Computed values

crystal  symmetry  case  theory  remark  result
CuNiInSb  Pm  1 + 1 superlattice  PBE  -  average distance from Ni to its 9 nearest neighbors 2.725 Å; average distance from Cu to its 9 nearest neighbors 2.738 Å
BaSrZrSnO6  Pmmm  1 + 1 superlattice  PBE  -  average distance from Sr to its 12 nearest neighbors 2.939 Å
ZrSSe  -  two-dimensional (2D) nanosheet, two layers, turned 180°, Se over S  HSE06  -  calculated electronic band gap 1.1 eV
NbS₂  -  two-dimensional (2D) nanosheet, two layers, turned 180°, S over Nb  LDA  -  density of states within about 0.2 eV of the Fermi energy 0.588 states/eV per atom
InGaTe2  -  sheet, two layers, turned 180°, Te over Te  HSE06@PBE  doubtful  conduction band minimum below the vacuum level 3.7 eV
ordered InSe₀.₅S₀.₅  -  two-dimensional (2D) nanosheet, two layers, turned 180°, Se over a hollow  PBE+D2  doubtful  conduction band minimum below the vacuum level 4.9 eV
Co₂AgCuSn₄  P2/m  -  PBEsol  -  density of states within about 0.4 eV of the Fermi energy 0.629 states/eV per atom
NbW  Pm-3m  1 + 1 superlattice  PBE+SOC  -  average volume per atom 17 Å^3/atom
ordered NiP₀.₅As₀.₅  P6̄m2  -  PBE  -  density of states within about 0.4 eV of the Fermi energy 0.518 states/eV per atom
ordered SnS₀.₂₅Se₀.₇₅  Pm  -  LDA  -  CBM effective mass 0.15 m0
MoS₂  -  two-dimensional (2D) nanosheet, two layers, turned 180°, S over Mo  HSE06  -  calculated min. direct gap 2.364 eV
Pt₃PdSi₄  Pm  -  PBEsol  -  average distance from Si to its 8 nearest neighbors 2.594 Å
NiPtPd₂Si₄  Pm  1 + 1 superlattice  PBEsol  doubtful: it includes the strain energy of another functional's geometry  E_f -0.6 eV/atom
SnBiSbTe₄  -  two-dimensional (2D) nanosheet  r2SCAN  -  calculated electronic band gap 0.9 eV
Ta₂Ti₂Si₃Ge  Pmmm  1 + 1 superlattice  PBE  doubtful: it includes the strain energy of another functional's geometry  E_f -0.4 eV/atom
Hg2MgZnS4  P3m1  1 + 1 superlattice  PET-OMat-S (machine-learned potential)  -  average volume per atom 24 Å^3/atom
ZrTi₂VGe₄  Pmmm  -  r²SCAN+rVV10  doubtful: it includes the strain energy of another functional's geometry  E_f -0.4 eV/atom
TiSeTe  -  two-dimensional (2D) nanosheet, two layers, parallel, Se over Ti  PBE+D3(BJ)  -  cell length a 3.570 Å; mean nearest-neighbour distance 2.609 Å; vertical height h between the lowest and highest atoms 9.818 Å; interlayer separation d (center to center) 6.495 Å
HgSiN₂  P3m1  -  r2SCAN  doubtful  density of states within about 0.4 eV of the Fermi energy 0.079 states/eV per atom
VTeSe  -  sheet, two layers, turned 180°, Se over a hollow  PBE  -  largest local spin magnetic moment μ_spin 0.859 μB
CrSe₂  -  two-dimensional (2D) nanosheet, two layers, turned 180°, Se over Cr  LDA  -  density of states within about 0.2 eV of the Fermi energy 0.814 states/eV per atom; DOS spin polarization near E_F 83.84 %; largest local spin magnetic moment μ_spin 2.302 μB
BaSrZn2N2F2  P21/m  2 + 2 superlattice  HSE06@PBE  -  calculated electronic band gap 2.4 eV
Ti₂Mo₂CN₃  P3m1  -  MACE-MPA-0 (machine-learned potential)  -  E_f -0.8 eV/atom
Ag₂YInTe₄  P222₁  2 + 2 superlattice  PET-OMat-S (machine-learned potential)  -  Hill shear modulus 7.85 GPa; E_Hill 21.90 GPa; Hill-averaged Poisson ratio 0.395; longitudinal wave velocity of the polycrystalline aggregate 2.920 km s⁻¹; polycrystalline transverse sound velocity 1.216 km s⁻¹; Debye temperature derived from elastic moduli 123.6 K